1. VCo$_{2}$Zn in Fm$\bar{3}$m: DFT-r2SCAN unscreened free-electron (Drude) plasma energy 3.44 eV, lowest plasmon frequency 15.94 eV, percentage of solar radiation absorbed by an opaque slab 41 %, VLT (10 nm film) 10 %, average imaginary part of the interband relative permittivity (800–2500 nm) 26
2. Bi$_{2}$CdHfO$_{6}$ in R3: r²SCAN shifted to the HSE06 gap n(0) 2.26, ε$_{inf}$ 5.10, refractive index at 589 nm 2.34, Δn(λ → ∞) 0.063, optical anisotropy Δn (589 nm) 0.077, Abbe number 21
3. TbAl$_{2}$Ge$_{2}$ in P$\bar{3}$m1: DFT-r2SCAN elastic constant C$_{11}$ 123 GPa, elastic constant C$_{12}$ 54.2 GPa, elastic constant C$_{13}$ 55.7 GPa, elastic constant C$_{33}$ 136 GPa, elastic constant C$_{44}$ 58.4 GPa, elastic constant C$_{14}$ 17.9 GPa
4. 1T-niobium ditelluride in P$\bar{3}$m1: DFT-HSE06 highest Nb on-site moment magnitude within atom-centered spheres 0.28 μ_B
5. C10H10LiNO3 in C2: r²SCAN+rVV10 CB effective mass m$_{n}$* within the layers 2.8 m₀, electron effective mass m$_{n}$* (density of states) 9.1 m₀, effective conduction band density of states (300 K) 6.9e+20 cm^-3, energy separation between the two lowest conduction bands 0.00 eV, effective mass of a hole (m*$_{h}$) 8.6 m₀, in-plane hole mass 7.6 m₀
6. NaTe3 in P-3c1: r²SCAN + spin-orbit coupling spin-splitting energy ΔE (VB) 0.00 meV, valence-band spin-splitting strength α$_{v}$ 0.00 eV Å, conduction band spin-splitting energy 0.00 meV, conduction band spin splitting parameter α$_{c}$ 0.00 eV Å
7. Ca$_{2}$WMoO$_{6}$ in C2/m: r²SCAN+U W atomic magnetic moment μ(W) -0.37 μ_B, Mo atomic magnetic moment μ(Mo) 1.64 μ_B
8. Rb$_{5}$KH$_{6}$ in C2/m: r²SCAN+rVV10 E$_{form}$ -0.3 eV/atom
9. Ti$_{3}$Mo$_{3}$Sb$_{2}$ in R32: DFT-r2SCAN ε$_{2}$^inter(0.5 eV) 59, ε$_{2}$^inter(0.75 eV) 52, ε$_{2}$^inter(1 eV) 46, ε$_{2}$^inter(1.25 eV) 41, ε$_{2}$^inter(1.5 eV) 37, ε$_{2}$^inter(2 eV) 33
10. Ta$_{3}$CS$_{3}$ in P2$_{1}$/m: DFT-r2SCAN average Bader volume of Ta 12.3 Å3, average Bader volume of C 11.5 Å3, average Bader volume of S 21.7 Å3
11. La2PdPt4Sn3 in P-4m2: DFT-r2SCAN theoretical SOC-corrected band gap 0.00 eV
12. Zr$_{3}$NiSb$_{7}$ in Pnma: DFT-r2SCAN ε$_{2}$^inter(3 eV) 21, ε$_{2}$^inter(5 eV) 11
13. Ni$_{4}$CuSi in C2/m: DFT-r2SCAN abs. cross section per particle volume (small sphere in water, 400–700 nm) 21 μm²/μm³, abs. cross section per particle volume (small sphere in water, 700–1350 nm) 4.7 μm²/μm³
14. Fe2GeI8 in C2/m: r²SCAN+U+rVV10 VBM-referenced center of mass of the occupied I 5p partial DOS -1.76 eV
15. Hg$_{4}$AsI$_{5}$ in Cmce: r²SCAN+rVV10 VBM-referenced center of mass of the occupied I 5p partial DOS -1.41 eV
16. Zr$_{4}$TiCu in P4/mmm: DFT-r2SCAN elastic constant C$_{11}$ 156 GPa, elastic constant C$_{12}$ 53.9 GPa, elastic constant C$_{13}$ 89.0 GPa, elastic constant C$_{33}$ 106 GPa, elastic constant C$_{44}$ 56.6 GPa, elastic constant C$_{66}$ 27.8 GPa